DFT results

Rb3Li3Sb2 in R-3m was studied in r2SCAN+rVV10, where its field gradient Vzz (Li) equals -0.37 ×10²¹ V/m², its field gradient's asymmetry (Li) equals 0.06, its quadrupole coupling size (Li) equals 0.359 MHz, its highest NQR line (Li) equals 0.179 MHz, its field gradient Vzz (Sb) equals -1.30 ×10²¹ V/m² and its field gradient's asymmetry (Sb) equals 0.00.

Within r2SCAN+rVV10, Ba3ScP3 in Pnma is found to have a field gradient Vzz (Sc) of 0.97 ×10²¹ V/m², a field gradient's asymmetry (Sc) of 0.46, a quadrupole coupling size (Sc) of 5.14 MHz and a highest NQR line (Sc) of 1.08 MHz.

Cs3RbMn2I8 in P-3m1 was studied in r2SCAN+U+rVV10, where its field gradient Vzz (Rb) equals -2.07 ×10²¹ V/m², its field gradient's asymmetry (Rb) equals 0.00, its quadrupole coupling size (Rb) equals 6.67 MHz, its highest NQR line (Rb) equals 3.33 MHz, its field gradient Vzz (Mn) equals -2.84 ×10²¹ V/m² and its field gradient's asymmetry (Mn) equals 0.00.

Within r2SCAN+U, β-CrPO4 in Cmcm is found to have a field gradient Vzz (Cr) of -6.48 ×10²¹ V/m², a field gradient's asymmetry (Cr) of 0.11, a quadrupole coupling size (Cr) of 23.5 MHz, a highest NQR line (Cr) of 11.8 MHz, a field gradient Vzz (P) of -2.25 ×10²¹ V/m² and a field gradient's asymmetry (P) of 0.69.

CaFeCoB2 in I-4m2 was studied in r2SCAN meta-GGA, where its field gradient Vzz (Ca) equals -4.14 ×10²¹ V/m², its field gradient's asymmetry (Ca) equals 0.07, its quadrupole coupling size (Ca) equals 4.08 MHz, its highest NQR line (Ca) equals 0.874 MHz, its field gradient Vzz (Fe) equals 7.54 ×10²¹ V/m² and its field gradient's asymmetry (Fe) equals 0.32.

Within r2SCAN+rVV10, silver bismuth diselenide in I41/amd is found to have a field gradient Vzz (Se) of 13.6 ×10²¹ V/m² and a field gradient's asymmetry (Se) of 0.78.

ZrFeSi in Pnma was studied in r2SCAN meta-GGA, where its field gradient Vzz (Si) equals 1.25 ×10²¹ V/m² and its field gradient's asymmetry (Si) equals 0.26.

BaRh6SiSb3 in P-6m2 was studied in r2SCAN meta-GGA, where its field gradient Vzz (Ba) equals -0.57 ×10²¹ V/m², its field gradient's asymmetry (Ba) equals 0.00, its quadrupole coupling size (Ba) equals 3.24 MHz, its highest NQR line (Ba) equals 1.62 MHz, its field gradient Vzz (Si) equals -0.01 ×10²¹ V/m² and its field gradient Vzz (Sb) equals 11.9 ×10²¹ V/m².

spinel Y2CdSe4 in Fd-3m was studied in r2SCAN+rVV10, where its field gradient Vzz (Y) equals 0.43 ×10²¹ V/m², its field gradient's asymmetry (Y) equals 0.00, its field gradient Vzz (Cd) equals 0.00 ×10²¹ V/m², its field gradient Vzz (Se) equals 12.8 ×10²¹ V/m² and its field gradient's asymmetry (Se) equals 0.00.

Within r2SCAN meta-GGA, Ag4CuF5 in I4/m is found to have a field gradient Vzz (Ag) of 4.41 ×10²¹ V/m², a field gradient's asymmetry (Ag) of 0.73, a field gradient Vzz (Cu) of 25.1 ×10²¹ V/m², a field gradient's asymmetry (Cu) of 0.01, a quadrupole coupling size (Cu) of 133 MHz and a highest NQR line (Cu) of 66.7 MHz.

Ni2MnTe3 in C2/m was studied in r2SCAN meta-GGA, where its field gradient Vzz (Mn) equals -2.54 ×10²¹ V/m², its field gradient's asymmetry (Mn) equals 0.06, its quadrupole coupling size (Mn) equals 20.3 MHz and its highest NQR line (Mn) equals 6.09 MHz.

Y3MgIn2 in P4/mmm was studied in r2SCAN meta-GGA, where its field gradient Vzz (Mg) equals 1.15 ×10²¹ V/m², its field gradient's asymmetry (Mg) equals 0.00, its quadrupole coupling size (Mg) equals 5.55 MHz, its highest NQR line (Mg) equals 1.67 MHz, its field gradient Vzz (In) equals -4.93 ×10²¹ V/m² and its field gradient's asymmetry (In) equals 0.00.